With r2SCAN + spin-orbit coupling, we obtain for Mg2AuGaSe4 (I-42m) (remark: The undoped crystal's own electrons and holes change the coefficient by 10 μV/K or more up to 10¹⁸ per cm³ at 900 K, and the second set's often at heavier doping and lower temperature too. Those values hang on the gap, and on giving electrons and holes the same relaxation time. r2SCAN usually makes a gap too narrow. HSE06 gives these bands a gap of 1.85 eV) a thermopower of the undoped material at 900 K assuming DOS-proportional scattering of -649 uV/K.

With r2SCAN+U, we obtain for PbMn2SnO8 (Cmmm) (at 300 K) a cubic-to-harmonic force ratio in percent at classical thermal displacements of 14, a four-phonon share of heat-carrying phonon scattering in per cent of 7 and a percentage contribution of tunneling to thermal conductivity of 2.